Simulation summary

amorphous In-Zn mixed oxide with a molar In-to-Zn ratio of 1:5, Zn atom (bonded to 4 O at 1.95 to 2.02 Å), defect-free, quenched sample 3 / r2SCAN with semicore states (remark: such values missed their lab check; a learned potential made the glass) / QCC C_Q for Zn-67 12.5 MHz
amorphous Ga-Zn mixed oxide with a molar Ga-to-Zn ratio of 1:2, Zn atom (bonded to 4 O at 1.92 to 2.09 Å), defect-free, quenched sample 6 / LAK on r2SCAN geometries (remark: such values missed their lab check; a learned potential made the glass) / QCC C_Q for Zn-67 35.6 MHz
amorphous oxide with a metal composition of In:Ga:Zn = 2:1:3, Zn atom (bonded to 4 O; 3.74 Å from the defect) at interstitial H (charge +1; as a hydroxyl; nearest metals Zn at 2.4 Å, Zn at 2.5 Å, Zn at 2.6 Å, Ga at 2.9 Å and Zn at 3.2 Å) / r²SCAN (remark: such values missed their lab check; a learned potential made the glass; includes a lasting rearrangement of the glass) / QCC C_Q for Zn-67 -22.6 MHz / asymmetry parameter η of the electric field gradient tensor 0.37
amorphous Ga-Zn mixed oxide with a molar Ga-to-Zn ratio of 2:1, Zn atom (bonded to 5 O; to 4 O without the defect; 2.69 Å from the defect) at an O vacancy holding one H (charge -1; as H on metal; the missing O was bonded to 3 Ga; nearest metals Ga at 1.5 Å, Ga at 2.0 Å, Zn at 2.7 Å, Ga at 2.8 Å and Zn at 3.4 Å) / LAK on r2SCAN geometries (remark: such values missed their lab check; a learned potential made the glass; metals trap two of the electrons) / QCC C_Q for Zn-67 -10.4 MHz
amorphous In-Zn oxide (In:Zn = 1:2), Zn atom (neighbours O at 1.99, 2.00 and 2.01 Å; H at 1.61 Å; nearest metal Zn at 3.05 Å; 1.61 Å from the defect) at interstitial H (charge -1; as H on metal; nearest metals Zn at 1.6 Å, Zn at 1.8 Å, Zn at 2.5 Å, In at 2.9 Å and Zn at 3.3 Å) / HSE06 on r2SCAN geometries (remark: such values missed their lab check; a learned potential made the glass; usually not the lowest form at this charge; the sign means little, as η is near 1) / QCC C_Q for Zn-67 10.4 MHz / asymmetry parameter η of the electric field gradient tensor 0.96
amorphous oxide with a metal composition of In:Ga:Zn = 1:3:6, Zn atom (with a share of the trapped electrons; neighbours O at 1.97, 2.08 and 2.19 Å; nearest metal Ga at 2.56 Å; 1.3 Å from the defect) at an O vacancy (charge 0; the missing O was bonded to 1 Ga and 2 Zn; nearest metals Zn at 1.3 Å, Ga at 1.6 Å, Ga at 2.8 Å, Zn at 2.9 Å and Zn at 3.4 Å) / LAK on r2SCAN geometries (remark: such values missed their lab check; a learned potential made the glass) / QCC C_Q for Zn-67 -23.0 MHz / asymmetry parameter η of the electric field gradient tensor 0.59
amorphous In-Ga-Zn oxide (In:Ga:Zn = 2:1:2), Zn atom (bonded to 4 O; 3.35 Å from the defect) at an O vacancy holding two H (charge 0; as two H on metals; the missing O was bonded to 2 In and 1 Zn; nearest metals Zn at 2.0 Å, In at 2.1 Å, Zn at 2.9 Å, In at 3.1 Å and Zn at 3.4 Å) / HSE06 on r2SCAN geometries (remark: such values missed their lab check; a learned potential made the glass; includes a lasting rearrangement of the glass; the sign means little, as η is near 1) / QCC C_Q for Zn-67 -15.8 MHz
amorphous In-Zn oxide (In:Zn = 1:3), Zn atom (bonded to 4 O at 1.94 to 2.07 Å) (the lower in coupling of 2 such), defect-free, quenched sample 5 / r2SCAN with semicore states (remark: such values missed their lab check; a learned potential made the glass) / QCC C_Q for Zn-67 -16.4 MHz
amorphous Ga-Zn mixed oxide with a molar Ga-to-Zn ratio of 1:1, Zn atom (bonded to 3 O; to 4 O without the defect; 2.56 Å from the defect) at an O vacancy holding one H (charge -1; as H on metal; the missing O was bonded to 1 Ga and 3 Zn; nearest metals Ga at 1.8 Å, Zn at 2.6 Å, Zn at 2.6 Å, Zn at 2.7 Å and Ga at 2.8 Å) / r²SCAN (remark: such values missed their lab check; a learned potential made the glass; metals trap two of the electrons; includes a lasting rearrangement of the glass; the sign means little, as η is near 1) / QCC C_Q for Zn-67 18.5 MHz / asymmetry parameter η of the electric field gradient tensor 1
amorphous In-Zn oxide (In:Zn = 2:1), Zn atom (bonded to 5 O at 1.93 to 2.34 Å), defect-free, quenched sample 6 / r2SCAN with semicore states (remark: such values missed their lab check; a learned potential made the glass) / QCC C_Q for Zn-67 -19.9 MHz